r2SCAN+rVV10 run on trigonal Na₃O (P3̄m1, trigonal) finished: heat of formation = -0.9 eV/atom